Simulation summary

DFT (r2SCAN) predicts that GaNiSc$_{4}$ (space group C2/c) has an electrons per atom (filled shells, Sc 3d) of 1.8, a band centre from the Fermi level (filled shells, Sc 3d) of -1.37 eV, an electrons per atom (filled shells, Ni 3d) of 8.8, a band centre from the Fermi level (filled shells, Ni 3d) of -2.48 eV, an electrons per atom (filled shells, Ga 4s) of 1.3 and a band centre from the Fermi level (filled shells, Ga 4s) of -6.36 eV.

r2SCAN+rVV10 gives Ba$_{3}$Se$_{4}$I$_{2}$ (space group C2/c) an electrons per atom (filled shells, Ba 5p) of 6.0, a band centre from the valence band top (filled shells, Ba 5p) of -12.61 eV, an electrons per atom (filled shells, Se 4p) of 4.8, a band centre from the valence band top (filled shells, Se 4p) of -2.03 eV, an electrons per atom (filled shells, I 5p) of 5.7 and a band centre from the valence band top (filled shells, I 5p) of -2.24 eV.

DFT (r2SCAN) predicts that CaPb(BO3)2 (space group R-3) has an electrons per atom (filled shells, Pb 6s) of 0.9, a band centre from the valence band top (filled shells, Pb 6s) of -7.45 eV, an electrons per atom (filled shells, Pb 6p) of 0.9, a band centre from the valence band top (filled shells, Pb 6p) of -4.26 eV, an electrons per atom (filled shells, B 2p) of 1.0 and a band centre from the valence band top (filled shells, B 2p) of -4.11 eV.

DFT (r2SCAN) gives AlAg$_{2}$NaF$_{6}$ (space group R$\bar{3}$) an electrons per atom (filled shells, Ag 4d) of 10, a band centre from the valence band top (filled shells, Ag 4d) of -0.37 eV, an electrons per atom (filled shells, Al 3p) of 0.5, a band centre from the valence band top (filled shells, Al 3p) of -4.80 eV, an electrons per atom (filled shells, F 2p) of 5.7 and a band centre from the valence band top (filled shells, F 2p) of -3.57 eV.

r2SCAN+rVV10 gives SrSiS$_{3}$ (space group P2$_{1}$/c) an electrons per atom (filled shells, Si 3p) of 2.2, an electrons per atom (filled shells, S 3p) of 4.9 and a band centre from the valence band top (filled shells, S 3p) of -1.90 eV.

DFT (r2SCAN) gives La3Zn3Al8 (space group Immm) an electrons per atom (filled shells, Al 3p) of 2.3 and a band centre from the Fermi level (filled shells, Al 3p) of -3.06 eV.

DFT (r2SCAN) gives Sn$_{3}$Cu$_{3}$S$_{8}$ (space group R$\bar{3}$m) an electrons per atom (filled shells, Cu 3d) of 9.6, a band centre from the Fermi level (filled shells, Cu 3d) of -2.31 eV, an electrons per atom (filled shells, Sn 5s) of 1.2, a band centre from the Fermi level (filled shells, Sn 5s) of -8.73 eV, an electrons per atom (filled shells, Sn 5p) of 2.0 and an electrons per atom (filled shells, S 3p) of 4.7.

r2SCAN+U predicts that Pu$_{3}$NpK$_{4}$O$_{8}$ (space group R$\bar{3}$m) has an electrons per atom (filled shells, K 3p) of 5.9, a band centre from the valence band top (filled shells, K 3p) of -15.35 eV, an electrons per atom (filled shells, Np 6d) of 1.3, a band centre from the valence band top (filled shells, Np 6d) of -4.66 eV, an electrons per atom (filled shells, Np 5f) of 4.2 and a band centre from the valence band top (filled shells, Np 5f) of -0.58 eV.

DFT (r2SCAN) gives Y$_{2}$PmLi$_{3}$S$_{6}$ (space group C2/m) an electrons per atom (filled shells, Pm 5d) of 1.8, an electrons per atom (filled shells, Y 4d) of 1.8, an electrons per atom (filled shells, S 3p) of 4.9 and a band centre from the valence band top (filled shells, S 3p) of -1.72 eV.

DFT (r2SCAN) gives Cr$_{2}$Ba$_{2}$OSe$_{2}$F$_{2}$ (space group I4/mmm) an electrons per atom (filled shells, Se 4p) of 5.1, a band centre from the Fermi level (filled shells, Se 4p) of -3.63 eV, an electrons per atom (filled shells, F 2p) of 5.7 and a band centre from the Fermi level (filled shells, F 2p) of -6.13 eV.

r2SCAN+rVV10 gives YCl$_{2}$F (space group Immm) an electrons per atom (filled shells, Y 4d) of 1.1, a band centre from the valence band top (filled shells, Y 4d) of -2.18 eV, an electrons per atom (filled shells, Cl 3p) of 5.4, a band centre from the valence band top (filled shells, Cl 3p) of -1.03 eV, an electrons per atom (filled shells, F 2p) of 5.6 and a band centre from the valence band top (filled shells, F 2p) of -3.28 eV.

r2SCAN+rVV10 predicts that LuOBr (space group P4/nmm) has an electrons per atom (filled shells, Lu 5d) of 1.3, a band centre from the valence band top (filled shells, Lu 5d) of -2.67 eV, an electrons per atom (filled shells, Lu 4f) of 14, a band centre from the valence band top (filled shells, Lu 4f) of -2.30 eV, an electrons per atom (filled shells, O 2p) of 4.9 and a band centre from the valence band top (filled shells, O 2p) of -2.33 eV.

r2SCAN+U+rVV10 gives InMnCsCl$_{4}$ (space group P2$_{1}$/m) an electrons per atom (filled shells, In 5p) of 0.9, an electrons per atom (filled shells, Cl 3p) of 5.6 and a band centre from the valence band top (filled shells, Cl 3p) of -2.62 eV.

DFT (r2SCAN) gives GaPtMnV (space group F$\bar{4}$3m) an electrons per atom (filled shells, V 3d) of 4.0, a band centre from the Fermi level (filled shells, V 3d) of -1.51 eV, an electrons per atom (filled shells, Mn 3d) of 5.6, a band centre from the Fermi level (filled shells, Mn 3d) of -2.64 eV, an electrons per atom (filled shells, Pt 5d) of 9.0 and a band centre from the Fermi level (filled shells, Pt 5d) of -4.02 eV.

DFT (r2SCAN) gives Rh$_{3}$NiLa$_{2}$Ge$_{4}$ (space group P$\bar{4}$m2) an electrons per atom (filled shells, Rh 4d) of 8.4, a band centre from the Fermi level (filled shells, Rh 4d) of -2.74 eV, an electrons per atom (filled shells, Ge 4s) of 1.4, a band centre from the Fermi level (filled shells, Ge 4s) of -9.05 eV, an electrons per atom (filled shells, Ge 4p) of 2.8 and a band centre from the Fermi level (filled shells, Ge 4p) of -3.32 eV.

r2SCAN+rVV10 predicts that SnYKSe4 (space group P2_1) has an electrons per atom (filled shells, Se 4p) of 4.7 and a band centre from the valence band top (filled shells, Se 4p) of -1.74 eV.